Calculated properties

crystal  space group  case  functional  remark  result
ordered AlSb0.75As0.25  P-43m  Mg_i, an ordered alloy, in the growth that favours it most, with chemical potentials relative to the elements of -0.5 eV for Mg  r²SCAN+rVV10 with HSE06 band edges  a lower state may be missing; the guest may have taken a host atom's site; not checked against measurements  defect formation energy at the valence band maximum (q = 0) 1.62 eV
interstitial H in the near-interface region of the Al2O3/In-terminated InP(001) system  -  1.7 Å into the InP from interface 2, the lower cation-terminated (001) face of InP against Al2O3, bonded to 1 P at charge +1, bonded to 1 P at charge -1  TASK  one site in one model; shallow levels aren't counted; its depth differs with its charge  preferred charge state in the p-type limit (Fermi level at the InP VBM) 1 e; stable defect charge state at EF = EC of InP -1 e